| crystal | symmetry | functional | result |
|---|---|---|---|
| Ca3AlO4F | I4/mcm | r2SCAN+D3(BJ)-ATM | formation energy -3.5 eV/atom |
| GaCdAsS | R3m | evGW0@r2SCAN | calculated smallest direct gap 1.654 eV |